Simulation summary

Mo<sub>2</sub>RhAl in #123 / DFT (r2SCAN) / density: 9.044 g/cm³ / mean distance to the nearest neighbour: 2.577 Å / lattice constant a: 3.644 Å / lattice constant c: 4.450 Å / mean distance from the Al site to its 12 nearest neighbours: 2.776 Å